DFT results

compound, symmetry, theory, result
CuGa2Al, P21/m, r2SCAN, ε2^inter(3 eV) 16; ε2^inter(5 eV) 4.6
Al3Au2Ca, "C2/m, no. 12", r2SCAN, ε2^inter(3 eV) 13; ε2^inter(5 eV) 4.8
TaTe3, P21/m, r²SCAN+rVV10, ε2^inter(0.5 eV) 33; ε2^inter(0.75 eV) 18; ε2^inter(1 eV) 19; ε2^inter(1.25 eV) 15; ε2^inter(1.5 eV) 13; ε2^inter(2 eV) 13
CuIrRh, "P63mc, no. 186", r2SCAN, ε2^inter(0.5 eV) 169; ε2^inter(0.75 eV) 122; ε2^inter(1 eV) 84; ε2^inter(1.25 eV) 58; ε2^inter(1.5 eV) 37; ε2^inter(2 eV) 24
SrCaPd2, P4/mmm, r2SCAN, ε2^inter(0.5 eV) 26; ε2^inter(0.75 eV) 36; ε2^inter(1 eV) 42; ε2^inter(1.25 eV) 34; ε2^inter(1.5 eV) 25; ε2^inter(2 eV) 11
Ga2IrSr, "Cmcm, no. 63", r2SCAN, ε2^inter(3 eV) 6.7; ε2^inter(5 eV) 5.3
Pd4LaSi2, "P42/mnm, no. 136", r2SCAN, ε2^inter(0.5 eV) 71; ε2^inter(0.75 eV) 49; ε2^inter(1 eV) 32; ε2^inter(1.25 eV) 36; ε2^inter(1.5 eV) 24; ε2^inter(2 eV) 16
Al4Y3, "Cmcm, no. 63", r2SCAN, ε2^inter(3 eV) 13; ε2^inter(5 eV) 8.1
Ba2AuSi3, Fmmm, r2SCAN, ε2^inter(3 eV) 12; ε2^inter(5 eV) 8.1
Pt3YO6, "Cmmm, no. 65", r2SCAN, ε2^inter(3 eV) 7.0; ε2^inter(5 eV) 5.6
Au3Nb2, "I4/mmm, no. 139", r2SCAN, ε2^inter(0.5 eV) 105; ε2^inter(0.75 eV) 50; ε2^inter(1 eV) 30; ε2^inter(1.25 eV) 23; ε2^inter(1.5 eV) 21; ε2^inter(2 eV) 15
RhLa2B10, "Pbam, no. 55", r2SCAN, ε2^inter(3 eV) 9.8; ε2^inter(5 eV) 8.0
Zr5MgN6, "C2/m, no. 12", r2SCAN, ε2^inter(3 eV) 2.0; ε2^inter(5 eV) 4.1
AlGaCuTa, "Pmmm, no. 47", r2SCAN, ε2^inter(0.5 eV) 18; ε2^inter(0.75 eV) 14; ε2^inter(1 eV) 11; ε2^inter(1.25 eV) 12; ε2^inter(1.5 eV) 15; ε2^inter(2 eV) 16
MoCr2Ga, P42/mmc, r2SCAN, ε2^inter(3 eV) 23; ε2^inter(5 eV) 11
Ca2CuNiN2, Pmmm, r2SCAN, ε2^inter(0.5 eV) 1.3; ε2^inter(0.75 eV) 1.6; ε2^inter(1 eV) 4.1; ε2^inter(1.25 eV) 4.0; ε2^inter(1.5 eV) 4.1; ε2^inter(2 eV) 4.6
Sc3AuAl3Si2, P-62m, r2SCAN, ε2^inter(0.5 eV) 46; ε2^inter(0.75 eV) 32; ε2^inter(1 eV) 29; ε2^inter(1.25 eV) 21; ε2^inter(1.5 eV) 21; ε2^inter(2 eV) 20
Pd2Si3, P63/mmc, r2SCAN, ε2^inter(3 eV) 15; ε2^inter(5 eV) 6.5
Al2W, "P6422, no. 181", r2SCAN, ε2^inter(0.5 eV) 38; ε2^inter(0.75 eV) 49; ε2^inter(1 eV) 39; ε2^inter(1.25 eV) 27; ε2^inter(1.5 eV) 21; ε2^inter(2 eV) 15
In5MgCa2, "I4/mmm, no. 139", r2SCAN, ε2^inter(3 eV) 5.3; ε2^inter(5 eV) 4.8
MnCo4Ga3, Pmmm, r2SCAN, ε2^inter(3 eV) 16; ε2^inter(5 eV) 9.8
Zn2InGa2, I4/mmm, r2SCAN, ε2^inter(0.5 eV) 87; ε2^inter(0.75 eV) 84; ε2^inter(1 eV) 55; ε2^inter(1.25 eV) 49; ε2^inter(1.5 eV) 68; ε2^inter(2 eV) 31
Al3Ir2La2, "C2/m, no. 12", r2SCAN, ε2^inter(0.5 eV) 50; ε2^inter(0.75 eV) 43; ε2^inter(1 eV) 33; ε2^inter(1.25 eV) 26; ε2^inter(1.5 eV) 20; ε2^inter(2 eV) 14
Cr2N, "I41/amd, no. 141", r2SCAN, ε2^inter(0.5 eV) 27; ε2^inter(0.75 eV) 16; ε2^inter(1 eV) 15; ε2^inter(1.25 eV) 17; ε2^inter(1.5 eV) 22; ε2^inter(2 eV) 13
Al9FeCa, "P63/mmc, no. 194", r2SCAN, ε2^inter(3 eV) 22; ε2^inter(5 eV) 5.9
Y3LaP4, "Cmmm, no. 65", r2SCAN, ε2^inter(0.5 eV) 0.68; ε2^inter(0.75 eV) 6.0; ε2^inter(1 eV) 9.6; ε2^inter(1.25 eV) 9.5; ε2^inter(1.5 eV) 9.6; ε2^inter(2 eV) 9.3
ordered Ta0.5Nb0.5Mo3, "P4/mmm, no. 123", r2SCAN, ε2^inter(0.5 eV) 71; ε2^inter(0.75 eV) 35; ε2^inter(1 eV) 38; ε2^inter(1.25 eV) 37; ε2^inter(1.5 eV) 36; ε2^inter(2 eV) 25
Ti3Ga4, I4/mmm, r2SCAN, ε2^inter(0.5 eV) 46; ε2^inter(0.75 eV) 25; ε2^inter(1 eV) 24; ε2^inter(1.25 eV) 23; ε2^inter(1.5 eV) 20; ε2^inter(2 eV) 17
PtPS, "P213, no. 198", r2SCAN, ε2^inter(0.5 eV) 107; ε2^inter(0.75 eV) 33; ε2^inter(1 eV) 24; ε2^inter(1.25 eV) 17; ε2^inter(1.5 eV) 8.0; ε2^inter(2 eV) 2.9
Y2Ag2In3, C2/m, r2SCAN, ε2^inter(3 eV) 12; ε2^inter(5 eV) 6.5
ZnPtCoTi, "F-43m, no. 216", r2SCAN, ε2^inter(0.5 eV) 50; ε2^inter(0.75 eV) 17; ε2^inter(1 eV) 18; ε2^inter(1.25 eV) 18; ε2^inter(1.5 eV) 19; ε2^inter(2 eV) 26
TiPtCuZn, F-43m, r2SCAN, ε2^inter(3 eV) 9.6; ε2^inter(5 eV) 8.9